Computed values

- ZrCu2Ga (Fm-3m): r2SCAN formation energy -0.33 eV atom⁻¹
- trigonal Hg2Cu2MgSr (P-3m1): r2SCAN formation energy -0.23 eV atom⁻¹
- monoclinic InAl3NP2As (Pm): MACE-MPA-0 (machine-learned potential) formation energy -0.47 eV atom⁻¹
- tetragonal NiMoTi2 (P4/mmm): r2SCAN formation energy -0.26 eV atom⁻¹
- Cd4SnS5 (I4/mmm): PBEsol formation energy -0.53 eV atom⁻¹
- trigonal Hg2CdMgSe4 (P3m1): PBEsol formation energy -0.54 eV atom⁻¹
- rhombohedral Mg5S2SeTe2 (R3m): PBEsol formation energy -1.10 eV atom⁻¹
- orthorhombic TaAgSe3 (Cmcm): BLYP (remark: doubtful: it includes the strain energy of another functional's geometry) formation energy -0.43 eV atom⁻¹